Computed values

compound	symmetry	system	theory	remark	result
ScIn3S6	P21/m	neutral S vacancy (site 1 of 6), 40-atom cell	PBEsol	-	mean outward shift of the defect site's first shell of neighbours -0.279 Å; largest shift of a host atom 0.642 Å
Sc2Au2Zn3	C2/m	(100) facet, slab thickness = 8.8 Å	mBEEF	-	work function 3.81 eV
Ti2AgAl3	P3m1	(11-20) surface, 8.7 Å film	rMS-RPBEl	-	density of states within about 0.2 eV of the Fermi level 0.734 states/eV per atom
LaCO	C2/m	(010) facet, slab thickness = 5.9 Å	PET-OMAD-S (machine-learned potential)	-	surface energy 0.70 J/m2
Zr3C2	R-3m	neutral Zr vacancy (6-fold site), 35-atom cell	HISS	-	density of states within about 0.4 eV of the Fermi level 0.433 states/eV per atom
WMo3Se5Te3	P1	substitutional I impurity at the Te site (next to 2 Mo and 1 W), 1 out of 6	LDA	doubtful: it includes the strain energy of another functional's geometry	substitution energy 0.66 eV
high-temperature Ru2Ge3	-	substitutional Mo impurity at the Ge site (5-fold site), doped with 4.17% molybdenum	r²SCAN	-	lattice constant a 5.744 Å; lattice constant c 9.314 Å; mean distance from the doped site to its 2 nearest neighbours 2.490 Å; change in volume per atom 0.684 %
InAlS3	C2/m	sheet, 1 layer	GW (G₀W₀@PBEsol)	-	computed smallest direct gap 3.809 eV
Hf2TiS5Se	-	substitutional Sb impurity at the Hf site (next to 6 S) in a sheet, doped with 25% antimony	TASK	doubtful	net spin moment of the cell 0.333 μB; largest spin moment on one atom 0.078 μB
CaGe2O5	Pbam	substitutional Au impurity at the Ge site (6-fold site), 1 out of 8	r²SCAN	-	substitution energy 6.52 eV
Sb4STe5	C2/m	sheet, 1 layer	PBEsol+D3(BJ)	-	electron affinity 4.17 eV
K2NaInSb2	Cmce	neutral Sb monovacancy (4-fold site), 24 atoms per supercell, pure elements as reference	r²SCAN+D3(BJ)	doubtful: it includes the strain energy of another functional's geometry	formation energy 2.33 eV